| formula | symmetry | case | theory | remark | result |
|---|---|---|---|---|---|
| AsMgPSi | No. 9 | - | HSE06 hybrid DFT | - | calculated minimum direct band gap 1.86 eV; calculated fundamental gap including spin–orbit effects 1.84 eV; theoretical density 2.98 g/cm³; energy above the lowest-energy combination of other phases 3 meV per atom |
| CeGe4Mn2O12 | No. 125 | - | r2SCAN meta-GGA | - | heat of formation -2.2 eV/atom |
| Pb15ZnTe16 | Im-3m | - | HSEsol | - | cell volume per atom 33 Å3/atom |
| rutile O2Os | - | - | r2SCAN meta-GGA | - | incompressibility 311 GPa |
| As48BHf24 | No. 6 | no spin | r2SCAN meta-GGA | - | theoretical density 9.63 g/cm³; atomisation energy per atom 4.88 eV/atom; DOS at E_F 0.104 per eV per atom |
| Hf6O35SeSr24(110) | No. 1 | - | r2SCAN meta-GGA | - | surface formation energy 0.9 J/m² |
| Al7Ga24N32Y | No. 1 | - | r2SCANh | - | calculated E_gap 3.6 eV |
| ordered Sn0.5Ge0.5O2 | No. 113 | - | HSE06 hybrid DFT | - | heat of formation -1.6 eV/atom |
| SmVO4 | I41/a | (112) surface | r2SCAN meta-GGA | - | surface formation energy 1.0 J/m² |
| Ba2O5Zr2 | No. 123 | - | r2SCAN meta-GGA | - | theoretical density 6.07 g/cm³; energy above the lowest-energy combination of other phases 95 meV per atom; atomisation energy per atom 6.53 eV/atom; DOS at E_F 0.06 per eV per atom |
| As2Bi4Se3(0001) | No. 164 | - | r2SCAN+D4 | - | VBM depth below vacuum 5.8 eV |
| CuP | F-43m | - | r2SCAN meta-GGA | - | calculated E_gap 0.0 eV |
| ordered CuIn0.5Ga0.5Te2 | No. 82 | - | the study of doping limits (r2SCAN, against HSE06's band edges) | - | n-type Fermi-level pinning position below the conduction band edge 0.424 eV; p-type Fermi-level pinning energy above the valence-band maximum -0.30 eV |
| BiCaNd | No. 139 | - | r2SCAN+rVV10 | 4f moments left out; the magnetic order is undecided | net magnetization 0.1 μB per atom |
| Co3RuSc2 | No. 194 | - | r2SCAN meta-GGA | - | heat of formation -0.3 eV/atom |
| LiNdTiO4 | P4/nmm | - | r2SCAN meta-GGA | 4f levels left out | calculated E_gap 2.9 eV |
| STi2Zr(010) | No. 63 | - | BEEF-vdW, on RPBE's structures | - | energy of adsorption E_ad of hydrogen at the BEEF-vdW level -1.05 eV |
| GaNOZn | No. 26 | - | mBJ | - | calculated offset of the smallest direct gap above E_g from the modified Becke–Johnson (mBJ) potential 0.02 eV |
| BeTa | No. 63 | - | the RPA on formation and cohesion (on r2SCAN's orbitals) | - | RPA energy of formation ΔE_f -0.19 eV/atom; RPA cohesive energy 5.82 eV/atom |
| Ag2S2SiTe(100) | No. 44 | - | r2SCAN+rVV10 | - | surface formation energy 0.4 J/m² |
| Lu5NSi3(11-22) | No. 193 | - | r2SCAN meta-GGA | - | surface formation energy 1.4 J/m² |
| beta-P2Zn | No. 14 | B atom occupying a P lattice site (BP) | r2SCAN, against HSE06's band edges | - | acceptor transition level relative to the valence band maximum 0.91 eV; ionisation energy of the defect's deepest level with respect to the closer band edge 0.54 eV |
| BaCu3O4 | No. 65 | - | r2SCAN+U | without LO-TO splitting | highest phonon wavenumber at q = 0 (without LO–TO splitting) 612 cm^-1 |
| CrB-type NiZr(111) | - | no spin | r2SCAN+rVV10 | - | surface formation energy 2.1 J/m² |
| BiFePd6(110) | No. 225 | - | r2SCAN meta-GGA | - | surface formation energy 1.4 J/m² |
| I8Na2Sn3 | No. 12 | - | r2SCAN+rVV10 | - | net magnetization 0.0 μB per atom |
| HgZnGe2Sb4 | I-4 | - | r2SCAN+rVV10 | - | elongation of the Wulff shape 1.03; equilibrium morphology flatness 1; percentage of total facet area from the dominant form in the equilibrium morphology 30 %; mean surface energy of the equilibrium morphology 0.59 J/m²; formation energy of a 5 nm nanoparticle 0.174 eV/atom; Wulff shape sphericity Ψ 0.97 |
| MnCoAl | I4mm | - | r2SCAN meta-GGA | - | maximum magnetic moment on an individual atom 3.54 μB; net magnetization 1.51 T; modulus of the electron spin polarization P(E_F) 100 %; energy gain of the FM state over the most stable alternative spin configuration 51 meV per magnetic atom |
| As3Ba3OTa | No. 62 | Ru atom occupying a Ta lattice site (RuTa) | the study of a defect (r2SCAN+rVV10, against HSE06's band edges) | - | defect formation energy for a midgap Fermi level, minimized over the allowed atomic chemical potentials 2.78 eV; mid-gap defect formation energy minimised over sites and allowed chemical potentials 2.78 eV |
| CaY5Bi6 | C2/m | - | r2SCAN+rVV10 | - | elongation of the Wulff shape 1; equilibrium morphology flatness 1.004; mean surface energy of the equilibrium morphology 0.67 J/m²; formation energy of a 5 nm nanoparticle -0.899 eV/atom; Wulff shape sphericity Ψ 0.81 |
| As4CaCo4La | No. 123 | - | DFT (PBEsol) | - | modulus of elasticity in shear 50 GPa; elastic modulus (E) 129 GPa |
| TbAl3(BO3)4 | R32 | - | HSE06 hybrid DFT | 4f levels left out | calculated E_gap 7.4 eV |